Calculated properties

Pd$_2$Cu$_7$Al$_2$Sn intermetallic (Imm2, #44) | DFT-r2SCAN (remark: doubtful: it includes the strain energy of another functional's geometry) | energy of mixing ΔE$_{mix}$ (reference states: Pd$_2$Cu$_7$Sn$_3$ and Pd$_2$Cu$_7$Al$_3$, both in space group Imm2): 7.334 meV/atom